r²SCAN on HSE06 geometries predicts that a nearest-neighbor Mg_Ga–Zn_Ga pair in wurtzite GaN (charge 0, spin 1, about Cs symmetry, nucleus: Ga with 4 N at 1.94 to 1.95 Å, 4.91 Å from the atom with the most spin, mean of 2 alike) (remark: probably depends on the cell's size; the isotropic part lacks core polarization; in a test radical the isotropic part was over 25% off the all-electron value) has an isotropic hf interaction constant a of ⁶⁹Ga of -22.2 MHz and a ⁶⁹Ga anisotropic hyperfine parameter b (A∥ = a + 2b) of 1.05 MHz.
PBEsol on HSE06 geometries gives a nearest-neighbor Ca_Ga–F_O pair in beta-Ga2O3 (charge +1, spin 1/2, on the O site with 3 Ga at a mean 1.91 Å and the Ga site with 6 O at a mean 2.00 Å, about C1 symmetry, nucleus: Ga with 6 O at 1.93 to 2.07 Å, 2.07 Å from the atom with the most spin) (remark: the isotropic part lacks core polarization) an isotropic hf interaction constant a of ⁶⁹Ga of -37.5 MHz and a ⁶⁹Ga anisotropic hyperfine parameter b (A∥ = a + 2b) of -0.34 MHz.